According to DD-PBE0 on HSE06 geometries, interstitial oxygen in polar orthorhombic HfO₂ (Pca2₁) (charge -1, spin 1/2, about C1 symmetry, nucleus: Hf with 7 O at 2.05 to 2.21 Å, 2.07 Å from the atom with the most spin) (remark: this charge is never the stable one; the electron may be partly the host's own) has a net spin on the atom (in its Voronoi cell) of -0.008 electrons. According to vdW-DF2, MeSH adsorbed on W(110), with half a layer of O in threefold hollows (2×1) (coverage 0.88 per nm², intact) (remark: not checked against measurements; at best metastable, as a reacted form is lower in r2SCAN+rVV10) has an adsorption energy (negative if bound) of -0.71 eV. At the PBE0-D3(BJ)//ωB97X-D3(BJ) level, gaseous FeO(OH)2⁺ (quartet, cation of: dihydroxooxoiron) (remark: a ground state's spin is unsure) shows an electronic energy of the sextet relative to the quartet of 0.31 eV. According to r2SCAN+rVV10//rev-vdW-DF2, *COOH → *CO + *OH on the Si-terminated (10-12) facet of TaSi₂ (remark: the same calculation in rev-vdW-DF2 missed its lab check; the surface itself rearranges) has an activation barrier from the adsorbed reactant of 0.95 eV. At the HSE06 level, a vacancy on the oxygen sublattice in rocksalt MgO (charge +1, spin 1/2, about Oh symmetry, nucleus: O with 6 Mg at 2.09 to 2.11 Å, 4.65 Å from the atom with the most spin, mean of 12 alike) shows an isotropic ¹⁷O hyperfine coupling a of -1.09 MHz, an axial ¹⁷O hyperfine coupling b (A∥ = a + 2b) of -0.12 MHz, a quadrupole coupling eQVzz/h of ¹⁷O of -0.06 MHz and a net spin on the atom (in its Voronoi cell) of 0.001 electrons. According to rev-vdW-DF2, the reaction SiFCH3* → SiCH3* + F* on Ru/Si-terminated CsCl-type RuSi(110) (remark: this method missed its lab check; no saddle, and the path may rise further; the top lies below the separated reactants or products) has an energy of the proposed path's top above the adsorbed reactant of 0.66 eV. At the PBEsol (partly with r2SCAN force constants) + T-matrix and Boltzmann transport level, substitutional sulfur in Ge-I (charge +1, 1 unpaired electron, no free-carrier scattering, 1e20 defects/cm³) (remark: the same calculation in r2SCAN missed its lab check on dopants that give free carriers; leaves out scattering by the defect's spin or reorientation; from a small supercell, whose images affect the defect strongly; the host's gap nearly or wholly closes in this functional; sensitive to a small gap between the defect's levels) shows a mean phonon-defect scattering rate from the force-constant change alone (0.5 THz) of 0.11 ns⁻¹, a mean phonon-defect scattering rate from the force-constant change alone (1 THz) of 2.1 ns⁻¹, a mean phonon-defect scattering rate from the force-constant change alone (1.5 THz) of 20 ns⁻¹, a mean phonon-defect scattering rate from the force-constant change alone (2 THz) of 46 ns⁻¹, a mean phonon-defect scattering rate from the force-constant change alone (3 THz) of 24 ns⁻¹ and a mean phonon-defect scattering rate from the force-constant change alone (4 THz) of 170 ns⁻¹. At the r2SCAN level, a Ga atom (neighbours O at 1.81, 1.84 and 1.86 Å; nearest metal Zn at 2.88 Å; 1.84 Å from the defect) with the most spin in its sphere at an O vacancy (charge +1; the missing O was bonded to 1 Ga and 3 Zn; nearest metals Ga at 1.8 Å, Zn at 1.9 Å, Zn at 2.4 Å, Zn at 2.4 Å and Zn at 3.3 Å) in amorphous In-Ga-Zn oxide (In:Ga:Zn = 2:1:3) (remark: not checked against measurements; a learned potential made the glass; it may ionize in a larger cell; this method's Ga and In couplings were 30 to 70% too small in two measured radicals; the isotropic part lacks core polarization; this form is never the stable one in HSE06) shows an isotropic ⁶⁹Ga hyperfine coupling of 892 MHz, a principal ⁶⁹Ga hyperfine value (smallest in size) of 840 MHz, a principal ⁶⁹Ga hyperfine value (middle in size) of 844 MHz and a principal ⁶⁹Ga hyperfine value (largest in size) of 991 MHz. According to DD-PBE0, O-site N in amorphous In-Ga mixed oxide ([In]:[Ga] = 3:1) (at an O site originally bonded to In at 2.13 Å, In at 2.21 Å, In at 2.31 Å, In at 2.64 Å) (remark: a learned potential made the glass; not checked against measurements, and a related check on crystals missed; a single hole may be bound too weakly; one site in one model) has a transition level below conduction band (+1/0) of 1.11 eV, a transition level below conduction band (0/-1) of 0.52 eV, a transition level above valence band (+1/0) of 1.92 eV and a transition level above valence band (0/-1) of 2.51 eV. At the rev-vdW-DF2//r2SCAN+rVV10 level, the reaction PH3(g) + H* → PH2* + H2(g) (exchange with a surface group; the two bonds swap partners) at a surface Si atom that is rebonded to a step on Si(001)-(2×1)-H surface with SB steps (rebonded) (4.73 nm² cell) (remark: not checked against measurements) shows an activation barrier (from the adsorbed state) of 2.06 eV, a transition-state energy (relative to the separated reactants) of 1.81 eV, a reverse barrier (from the adsorbed products) of 2.17 eV and an overall barrier (largest rise from any state to a later one, desorption included) of 2.06 eV. At the r2SCAN+rVV10 level, (111)-oriented polar orthorhombic Hf₀.₅Zr₀.₅O₂ (space group Pca2_1) between short-circuited (0001)-oriented ruthenium electrodes (6 cation planes thick, ordered alloy, hcp Ru strained to fit the film, abrupt single-domain model, polarization counted from cubic fluorite, with Al in place of all the outermost cations and 1/2 O removed for each outermost cation at its top interface, polarized away from the top interface, at the interface that the polarization points toward) (remark: not checked against measurements) shows a distance from the film's outermost cations to the electrode's first plane of 2.80 Å, a buckling of the electrode's first plane of 0.16 Å, a Bader charge of the nearer half of the electrode of -0.73 e/nm², a mean Bader charge of the film's outermost O of -1.27 e and a greatest height of the film's O beyond its outermost cations of 0.80 Å. According to r2SCAN on r2SCAN+rVV10 geometries, a C atom (in C6H18HfN3; bonded to 3 H and N; C-N 1.45 Å) of the adsorbed product of the step Hf(NMe2)4 → Hf(NMe2)3* + NMe2* on bare Ir(111) (coverage 0.98 per nm²) (remark: the product may have lower forms; the hole is probably overscreened in this small cell) has a Bader charge of C (with the core hole, counting its charge) of -0.75 e and an adsorbate's gain of Bader electrons with the core hole (which overstates the charge transfer) of 0.61. According to r2SCAN+rVV10, one H2 molecule in glassy TiSi₂O₆ (at one cell's lowest site, centred 3.13 Å from the nearest atom of the undisturbed glass, closest contact H to O 2.84 Å, at rest) (remark: a learned potential made the glass) has a Bader charge of the molecule of 0.00 e, a bond length in the molecule of 0.747 Å, a largest displacement of an atom of the glass of 0.03 Å and a strain energy of the glass of 0.00 eV. According to DD-RSH-CAM, phosphorus-site nitrogen in 3C-GaP has a highest stable charge of 0.00 e and a lowest stable charge of -1 e. At the transition-state theory on PBEsol level, a single Rh adatom at an A step (with a square microfacet), with Ag in every second site of its edge, of Rh(111) (remark: the same calculation in r2SCAN+rVV10 missed its lab check on barriers; the adatom is metastable, as it's lower once it enters or rearranges the surface; the added element's arrangement is assumed) shows a rate per path of hopping on the terrace (25 °C) of 7.8e+08 s⁻¹, a rate per path of hopping on the terrace (100 °C) of 3.9e+09 s⁻¹, a rate per path of hopping on the terrace (250 °C) of 2.5e+10 s⁻¹ and a rate per path of hopping on the terrace (400 °C) of 6.9e+10 s⁻¹. According to r2SCAN, an O atom (bonded to 2 In and 2 Zn; 3.15 Å from the defect) at interstitial H (charge -1; as a hydroxyl; nearest metals Zn at 2.5 Å, In at 2.6 Å, In at 2.6 Å, Zn at 2.9 Å and Ga at 3.0 Å) in a-InGaZnO (In:Ga:Zn = 2:2:1) (remark: not checked against measurements; a learned potential made the glass; metals trap two of the electrons, and in HSE06 such forms are almost never as stable as charge +1; includes a lasting rearrangement of the glass; without the cell's charged background, about 0.2 eV higher per unit of positive charge; with the core hole its sign may differ) has an initial-state O 1s binding-energy shift (relative to its element's mean in the defect-free film) of -0.11 eV and an initial-state O 1s binding-energy shift (relative to the same atom without the defect) of 0.07 eV. According to r2SCAN, an In atom (with a share of the trapped electrons; neighbours O at 2.11, 2.13 and 2.31 Å; nearest metal In at 2.95 Å; 3.27 Å from the defect) at interstitial H (charge -1; as a hydroxyl; nearest metals In at 2.4 Å, In at 2.6 Å, Zn at 2.6 Å, In at 2.6 Å and In at 3.3 Å) in amorphous In-Ga-Zn oxide (In:Ga:Zn = 2:1:1) (remark: such values missed their lab check, which had only other elements; a learned potential made the glass; it may ionize in a larger cell; metals trap two of the electrons, and in HSE06 such forms are almost never as stable as charge +1) has a quadrupole coupling C_Q of ¹¹⁵In of 296 MHz and a field-gradient asymmetry η of 0.53. At the r2SCAN+rVV10 level, single Mn atom on freestanding 1H-WSe₂ monolayer with two adjacent Se vacancies in the top Se layer (where it lands from above) (remark: this method missed its lab check) shows a height above the sheet's mid-plane of 1.83 Å. At the PBEsol + Boltzmann transport with a constant mean free path level, hexagonal rhodium boride Rh₇B₃ (P6₃mc) (r2SCAN structure) (remark: not checked against measurements) shows a transverse orbital magnetoresistance Δρ/ρ (averaged over three axes, with field times mean free path at 100 T nm) of 3.6 %, a transverse orbital magnetoresistance Δρ/ρ (averaged over three axes, with field times mean free path at 1000 T nm) of 60 %, a longitudinal orbital magnetoresistance Δρ/ρ (averaged over three axes, with field times mean free path at 100 T nm) of 1.1 % and a longitudinal orbital magnetoresistance Δρ/ρ (averaged over three axes, with field times mean free path at 1000 T nm) of 13 %. At the scalar-relativistic r2SCAN level, an isolated Ni⁰–Kr⁰ atom pair (lowest electronic state found, positive if the Kr end is positive) shows a dipole moment (0.25 Å apart) of 5.04 D, a dipole moment (0.3 Å apart) of 1.33 D, a dipole moment (0.35 Å apart) of 1.08 D, a dipole moment (0.4 Å apart) of 1.40 D, a dipole moment (0.45 Å apart) of 4.02 D and a dipole moment (0.5 Å apart) of 2.07 D. At the LAK on r2SCAN geometries level, R3m-phase InGaZnO₄ doped on the Ga site at Sn/(Sn + Ga) = 25 at.% (3.1×10²¹ Sn atoms/cm³) (crystal with Ga and Zn in separate layers, periodic array of neutral dopants, at the undoped r2SCAN lattice, no spin-orbit coupling) (remark: not checked against measurements; the Fermi level is uncertain) shows a Fermi level above the conduction band edge of 1.832 eV. According to scalar-relativistic CCSD(T), an isolated Li⁰–Mn⁰ atom pair (lowest electronic state found, head-on collision, by centre-of-mass energy) (remark: not checked against measurements) has a distance of closest approach (at 1 eV) of 2.029 Å, a distance of closest approach (at 10 eV) of 1.141 Å, a distance of closest approach (at 30 eV) of 0.864 Å, a distance of closest approach (at 100 eV) of 0.618 Å, a distance of closest approach (at 300 eV) of 0.4176 Å and a distance of closest approach (at 1000 eV) of 0.2585 Å. According to ωB97M-V//ωB97X-D3(BJ), removal of one neutral oxygen atom from gaseous OsO₂Cl₂⁻ to leave OsOCl₂⁻ (remark: not checked against measurements) has a dissociation energy at 0 K of 5.00 eV. According to harmonic transition-state theory on RPBE//rev-vdW-DF2, the reaction SiBr* + H* → HBr* + Si* on Si-terminated C49-TiSi2(021) (axes a < c < b) has a log10 of the forward rate constant in s⁻¹ (200 °C, per site at unit coverages) of -2.8, a log10 of the forward rate constant in s⁻¹ (300 °C, per site at unit coverages) of 0.0, a log10 of the forward rate constant in s⁻¹ (400 °C, per site at unit coverages) of 2.0 and a log10 of the backward rate constant in s⁻¹ (300 °C, per site at unit coverages) of 11.4. According to PBEsol (partly with r2SCAN force constants) + T-matrix and Boltzmann transport, silicon-site yttrium in zincblende SiC (charge -1, no free-carrier scattering) (remark: the same calculation in r2SCAN missed its lab check on dopants that give free carriers; the defect's scattering is probably a little low; may not be converged in the phonon mesh; rough, as it's largely extrapolated to long waves; from a small supercell, whose images affect the defect strongly) has a lattice thermal conductivity at 300 K (1e21 defects/cm³) of 62.9 W/(m K). According to B3LYP-D4/C-PCM, the aqueous cleavage of the Si-H bond of SiH(SiH3)2-H (a cluster model of silicon) by acid hydrolysis with H3O⁺ (3 further explicit waters, etchant at 1 mol/L, direct path with no adduct) (remark: this method missed its lab check; probably too high, as the hydronium must stay beside the bond) has a Gibbs energy rise at 25 °C (between the two points that set ωB97M-V's barrier) of 146.2 kJ/mol. According to HSE06 + transition-state theory with r2SCAN prefactors, hydrogen interstitial in melt-quenched amorphous InGaZnO₄ (3 K/ps) (168-atom sample no. 1) (remark: a learned potential made the glass; the activation energy is too high, to judge by measurements; corrected for the glass's own relaxation) has an activation energy of the defect's diffusivity (charge +1, 100 to 400 °C) of 1.40 eV and a log10 of the diffusivity's Arrhenius prefactor in cm²/s (charge +1, 100 to 400 °C) of -0.4. According to rev-vdW-DF2, Si(ads) on Mo(321) has a shortest bond from adsorbate Si to surface Mo of 2.51 Å. At the CCSD(T)//ωB97X-D3(BJ) level, gaseous Re(NMe2) (name: (dimethylamido)rhenium) (remark: not checked against measurements; includes a large, rough spin-orbit shift) shows an anion vertical detachment energy of 0.80 eV. At the dielectric-dependent range-separated hybrid r2SCAN level, an intralayer Ga interstitial in free-standing monolayer GaS shows a highest stable charge of 1 e and a lowest stable charge of -1 e. According to RPBE//rev-vdW-DF2, the reaction H2O* + O* → 2 OH* on Si-terminated tetragonal WSi2(112) (remark: not checked against measurements; the surface itself rearranges) has a reaction energy (each species adsorbed separately) of -1.60 eV. According to HSE06-D3(BJ)//r2SCAN+rVV10, the reaction O-H* + HfCp2Me2 → O-Hf(C5H5)2Me* + CH4 (HfCp2Me2 = bis(cyclopentadienyl)dimethylhafnium) on model SiOCH: methylated a-SiO₂, 2.8 Si-CH₃ nm⁻², 1.4 OH nm⁻² (1.45 nm² cell) (remark: r2SCAN+rVV10 missed its lab check on barriers; one patch of a glass that a learned potential made; the slab may have a lower form) has an activation barrier (from the adsorbed state) of 0.47 eV and a transition-state energy (relative to the separated reactants) of -0.41 eV.